Compound & Symmetry & Case & Functional & Formation energy E_f [eV] \\
\hline
LaAgO2 & #194 & neutral Ag vacancy, 32-atom cell, from the pure elements & MACE-MPA-0 (machine-learned potential) & 0.78 \\